First-principles data

ωB97M-V//ωB97X-D3(BJ) gives the reaction InHF(g) + e⁻ → InF⁺(g) + H⁻(g) + e⁻ (remark: not checked against measurements) a 0 K thermochemical threshold energy of 9.96 eV. r2SCAN+rVV10 gives a Cl atom (in Cl4H2NSi2; bonded to Si; Cl-Si 2.05 Å) of the adsorbed product of the step O-Si(SiCl3)Cl2* + NH3 → O-Si(SiCl3)Cl(NH2)* + HCl (earlier: Si2Cl6 binds at O-H and loses Cl as HCl; SiCl3 = trichlorosilyl) on α-cristobalite SiO2(101) with 4.9 single silanols per nm² (coverage 0.61 per nm²) (remark: the product may have lower forms) a z − z(top heavy atom of the adsorbate-free surface) of 2.4 Å.